DFT results

When YSc4AlN6 (space group P-3m1) is calculated with PET-OMAD-S (machine-learned potential), the formation energy per atom is -1.87 eV atom⁻¹.